DFT results

We ran PBE on IrRu in Pm-3m, #221 (remark: without LO-TO splitting) and found that its highest-frequency Γ mode without LO–TO splitting is 151 1/cm. We ran PBEsol on Sn2HfSiO8 in Cmmm, #65 (-1.5% biaxial strain in the (001) plane) (remark: without LO-TO splitting) and found that its highest-frequency Γ mode without LO–TO splitting is 832 1/cm. We ran r2SCAN on Sr2HfSnO6 in Fm-3m (on the lattice of Sr2HfGeO6) (remark: without LO-TO splitting) and found that its highest-frequency Γ mode without LO–TO splitting is 996 1/cm. We ran PBE on AgAsO3 in C2/c, #15 (remark: without LO-TO splitting) and found that its highest-frequency Γ mode without LO–TO splitting is 851 1/cm. We ran PET-OMat-S+D3(BJ) (machine-learned potential) on CdCl2-type NiCl2 in R-3m (at 3 GPa) (remark: without LO-TO splitting) and found that its highest-frequency Γ mode without LO–TO splitting is 288 1/cm. We ran MACE-MPA-0 (machine-learned potential) on CuHgC2O6 in R-3, #148 (remark: without LO-TO splitting) and found that its highest-frequency Γ mode without LO–TO splitting is 1305 1/cm. We ran MACE-MPA-0 (machine-learned potential) on Sb2Ga2PAs3 in R3m, #160 (remark: without LO-TO splitting) and found that its highest-frequency Γ mode without LO–TO splitting is 347 1/cm. When CaCNSb in R3m, #160 (at 0.5 GPa) is calculated with PBEsol (remark: without LO-TO splitting), the highest-frequency Γ mode without LO–TO splitting is 1738 1/cm.